First-principles data

* amorphous SiO2 with 4.1 OH per nm², gain peak (mostly the O-H stretch of weakly hydrogen-bonded OH bonded to Si) in the infrared difference spectrum (after less before, reacting groups only, field normal to the surface, 20 cm-1 line width) of the step O-H* + SiCl4 → O-SiCl3* + HCl, 1.5 nm² cell: r2SCAN+rVV10 (remark: such values missed their lab check in r2SCAN+rVV10; one small patch, and a learned potential made the glass; the product may have lower forms) harm. freq. 3711 cm^-1